## Rh (111)/Nb₂C (0001) interface
r2SCAN+rVV10 results
separation between the metal and substrate slabs: 2.18 Å

## Au (111)/WO₃ (−101) interface
r2SCAN+rVV10 results
separation between the metal and substrate slabs: 2.28 Å

## Ru (0001)/N-terminated Ta₂N (0001) interface
r2SCAN+rVV10 results
separation between the metal and substrate slabs: 1.51 Å

## Pd (111)/YTaO₄ (−111) interface
r2SCAN+rVV10 results
separation between the metal and substrate slabs: 1.99 Å

## Pb(111) on ZrO2(001) (baddeleyite structure)
r2SCAN+rVV10 results
separation between the metal and substrate slabs: 2.45 Å

## CuPd (110)/SrF₂ (111) interface
r2SCAN+rVV10 results
separation between the metal and substrate slabs: 2.31 Å

## Ag (111)/polar orthorhombic hafnia-type HfO₂ (100) interface
r2SCAN+rVV10 results
separation between the metal and substrate slabs: 2.21 Å

## Pd (111)/LiTaO₃ (10−10) interface
r2SCAN+rVV10 results
separation between the metal and substrate slabs: 1.91 Å

## Mo (110)/LaOCl (001) interface
r2SCAN+rVV10 results
separation between the metal and substrate slabs: 2.15 Å

## Ni (111)/Ta-terminated Ta₂N (10−11) interface
r2SCAN+rVV10 results
separation between the metal and substrate slabs: 1.50 Å

## CuAu (101)/GaPO₄ (01−12) interface
r2SCAN+rVV10 results
separation between the metal and substrate slabs: 1.93 Å

## Ag (001)/LiYF₄ (101) interface
r2SCAN+rVV10 results
separation between the metal and substrate slabs: 2.18 Å

## Pt (111)/MoSi₂ (001) interface
r2SCAN+rVV10 results
separation between the metal and substrate slabs: 1.87 Å

## Au (111)/LiGaO₂ (010) interface
r2SCAN+rVV10 results
separation between the metal and substrate slabs: 2.23 Å

## Cr(110) on Li2O(111) (antifluorite structure)
r2SCAN+rVV10 results
separation between the metal and substrate slabs: 2.76 Å

## Pt (111)/ZnTiO₃ (0001) interface
r2SCAN+rVV10 results
separation between the metal and substrate slabs: 2.17 Å